Simulation summary

Compound & Symmetry & Case & Theory & Remark & Result \\
\hline
BaYCoMnO$_{5}$ & Pm & - & DFT-r2SCAN & - & cell volume per atom 12.6 Å³/atom \\
Ba$_{5}$Er$_{2}$Al$_{2}$ZrO$_{13}$ & P6$_{3}$/mmc & (0001) facet, Al termination above 3 O, from the bulk band edges & DFT-r2SCAN & 4f levels left out & valence band maximum below the vacuum level 4.86 eV \\
SrAlNbO5 & C2/c & (10-2) surface, ending in 2 O over SrAlNbO, from the bulk band edges & DFT-HSE06 & - & conduction band minimum below the vacuum level 3.00 eV \\
Cu$_{2}$SiTe$_{3}$ & Cc & antisite tellurium on the silicon sublattice, growth conditions giving the lowest defect formation energy & r2SCAN+rVV10 with HSE06 band edges & further charges may be stable & formation energy (charge 0, Fermi level at VBM) 1.59 eV; formation energy (charge -1, Fermi level at VBM) 2.12 eV; formation energy (charge -2, Fermi level at VBM) 3.08 eV \\
AcCl3 & P63/m & Hf on Ac's site, in the growth that favours it most & r2SCAN+rVV10 with HSE06 band edges & further charges may be stable & formation energy with the Fermi level at midgap 1.19 eV \\
beta-Ga$_{2}$O$_{3}$ & C2/m & oxygen–indium defect pair (O$_{i}$–In$_{Ga}$) & DFT-HSE06 & the host may rearrange around In_Ga–O_i(+2) & total magnetic moment in charge state +2 0 μ_B \\
wurtzite AlN & P63mc & Be on Al's site next to Zr on Al's site & DFT-HSE06 & - & complex binding energy for Be$_{Al}^{×}$ + Zr$_{Al}^{•}$ ⇌ (Be$_{Al}$-Zr$_{Al}$)$^{•}$ (isolated defects minus complex) 0.20 eV; complex binding energy for Be$_{Al}$′ + Zr$_{Al}^{•}$ ⇌ (Be$_{Al}$-Zr$_{Al}$)$^{×}$ (isolated defects minus complex) 0.76 eV; complex binding energy for Be$_{Al}$′ + Zr$_{Al}^{×}$ ⇌ (Be$_{Al}$-Zr$_{Al}$)′ (isolated defects minus complex) 0.34 eV \\
c-In$_{2}$O$_{3}$ & - & sodium-for-indium substitution, Wyckoff position 24d at (0.28, 0, 0.25) & DD-RSH-CAM & further charges may be stable & (−1/−2) thermodynamic transition level above the valence band edge 2.49 eV; (−1/−2) thermodynamic transition level below the conduction band edge 1.20 eV \\
Ca$_{2}$HfSnN$_{4}$ & P2/m & (111) facet, 2 N termination above Ca$_{2}$HfSn & DFT-r2SCAN & - & change in distance of the outermost N atoms from the slab midplane on relaxation -0.06 Å \\
high-pressure clinoenstatite (MgSiO$_{3}$) & C2/c & hydrogen interstitial defect, growth conditions giving the lowest defect formation energy & r2SCAN with HSE06 band edges & further charges may be stable & formation energy with the Fermi level at midgap 1.23 eV \\
columbite-type ZnV$_{2}$O$_{6}$ & - & chlorine-for-oxygen substitution, Wyckoff position 8d at (0.08, 0.12, 0.6) & r2SCAN with HSE06 band edges & - & (+1/0) thermodynamic transition level above the valence band edge 2.42 eV; (+1/0) thermodynamic transition level below the conduction band edge 1.09 eV \\
C$_{10}$H$_{18}$MnN$_{2}$O$_{8}$ & P2$_{1}$/c & (010) facet, 2 H (out of 3 H) termination above CH (out of CH$_{2}$O), H, HN, CH, HO (out of CH$_{2}$O), CO, H (out of 3 H) and CO$_{2}$, from the bulk band edges & DFT-HSE06 & - & conduction band minimum below the vacuum level 0.93 eV \\
BaAg$_{6}$F$_{12}$ & R$\bar{3}$m & (0001) facet, BaAg$_{6}$F$_{12}$ termination above BaAg$_{6}$F$_{12}$ & DFT-r2SCAN & - & surface energy per unit area 0.20 J/m^2 \\
CuGa$_{2}$O(SeO$_{3}$)$_{3}$ & Pmna & (001) facet, O termination above Se & DFT-r2SCAN & - & energy of filled surface states above the top of the valence band 0.11 eV; isotropic surface stress f (tensile positive) 0.2 N/m \\
SrW$_{0.75}$Cr$_{0.25}$O$_{4}$ & I4$_{1}$/a & chemically disordered alloy & DFT-r2SCAN & - & cell volume per atom 14.5 Å³/atom \\
Pb(OH)I & Pnma & carbon-for-oxygen substitution & r2SCAN with HSE06 band edges & further charges may be stable & ZPL (e⁻ capture at q = +1) 1.87 eV; relaxation energy for electron capture in charge state +1 0.94 eV; mean phonon energy ħω for electron capture at q = +1 49 meV; classical CC-diagram barrier to nonradiative electron trapping by a defect of charge +1 0.23 eV; photoluminescence peak energy for radiative recombination of a conduction-band electron with the defect in charge state +1 0.92 eV; FWHM at 300 K of the luminescence from electron capture by a centre of charge +1 0.59 eV \\
NaCdAs & Pnma & Cd on As's site, in the growth that favours it most & r2SCAN with HSE06 band edges & - & formation energy (charge +1, Fermi level at VBM) 0.72 eV; formation energy (charge 0, Fermi level at VBM) 0.95 eV \\
K$_{2}$CdO$_{2}$ & Pbcn & vacancy on the cadmium sublattice, growth conditions giving the lowest defect formation energy & r2SCAN with HSE06 band edges & - & formation energy (charge +1, Fermi level at VBM) 1.45 eV; formation energy (charge 0, Fermi level at VBM) 2.31 eV; formation energy (charge -1, Fermi level at VBM) 3.20 eV; formation energy (charge -2, Fermi level at VBM) 5.05 eV \\
MgCuAs & P4/nmm & lithium-for-magnesium substitution & r2SCAN with HSE06 band edges & Its formation energy is below zero at every Fermi level, so either the crystal takes up this defect in bulk, or a competing phase that would limit it isn't listed & (0/−1) thermodynamic transition level above the valence band edge 0.01 eV; (0/−1) thermodynamic transition level below the conduction band edge 0.22 eV \\
K2SrIn7 & Cmcm & (001) surface, ending in K over In & DFT-r2SCAN & - & change in distance of the outermost K atoms from the slab midplane on relaxation 0.22 Å \\
bulk 2H-WSe$_{2}$ & P6$_{3}$/mmc & titanium diffusing interstitially, charge state +2, unpaired electrons: 2 & DFT-r2SCAN & r2SCAN's barrier changed by -0.13 eV from the smaller supercell to the larger, so it may not be converged in the cell's size & migration barrier in the (0 0 1) plane 1.01 eV \\
Ge$_{2}$ON$_{2}$ & Cmc2$_{1}$ & neutral vacancy on the nitrogen sublattice, μ_N at the N-rich limit & DFT-r2SCAN & - & defect formation enthalpy ΔH$_{f}$ 3.12 eV \\
(Fe$_{0.375}$Ga$_{0.625}$)$_{2}$O$_{3}$ & R$\bar{3}$c & chemically disordered alloy & r2SCAN+U & - & formation energy -1.97 eV atom⁻¹ \\
YScPd & Pnma & (001) facet, Y termination above Pd & DFT-r2SCAN & - & E$_{vac}$ − E$_{F}$ 2.79 eV \\